Formula	Space group	Method	Result	experiment
SiC	P21	r2SCAN	density 3.15 g/cm³; energy above competing phases 66 meV/atom; cohesive energy 6.37 eV/atom	SiC (phase not stated): density 3.2 g/cm³ (fiber), cohesive energy 6.34 eV per atom
PrC12Br2	Cmme	r2SCAN+rVV10	density 3.46 g/cm³; energy above competing phases 51 meV/atom; states at Fermi level 0.15 per eV per atom	-
Ti6Sc13CsS32	P2/m	r2SCAN+rVV10	density 2.62 g/cm³; energy above competing phases 47 meV/atom; cohesive energy 5.45 eV/atom	-
Al5In4Sb9	I-4m2	r2SCAN+rVV10	density 4.95 g/cm³; energy above competing phases 9 meV/atom; cohesive energy 3.24 eV/atom	-
Au3Lu3Sb4	R3m	r2SCAN	density 10.39 g/cm³; energy above competing phases 29 meV/atom; cohesive energy 4.11 eV/atom; states at Fermi level 0.10 per eV per atom	-
Ir3Y5	P6_3/mcm	r2SCAN	density 9.07 g/cm³; energy above competing phases 49 meV/atom; cohesive energy 6.03 eV/atom; states at Fermi level 0.59 per eV per atom	-
TaHf7KC2N8	Pm	r2SCAN	density 10.14 g/cm³; cohesive energy 7.21 eV/atom; states at Fermi level 0.105 per eV per atom	-
Ti7N6	R-3	r2SCAN	density 5.26 g/cm³; energy above competing phases 3 meV/atom; cohesive energy 6.60 eV/atom; states at Fermi level 0.36 per eV per atom	-
ordered NbHg0.5Zn2.5	P4/mmm	r2SCAN+rVV10	density 9.50 g/cm³; energy above competing phases 82 meV/atom; cohesive energy 2.93 eV/atom; states at Fermi level 0.35 per eV per atom	-
Zr3Ru4Bi	Im-3m	r2SCAN+rVV10	density 10.68 g/cm³; energy above competing phases 98 meV/atom; cohesive energy 6.35 eV/atom; states at Fermi level 0.65 per eV per atom	-
ZnBa2TeF4	Amm2	r2SCAN	density 5.57 g/cm³; energy above competing phases 122 meV/atom; cohesive energy 4.57 eV/atom	-
Zr3As	P4_2/n	r2SCAN	density 6.97 g/cm³; energy above competing phases -48 meV/atom; cohesive energy 5.82 eV/atom; states at Fermi level 0.68 per eV per atom	-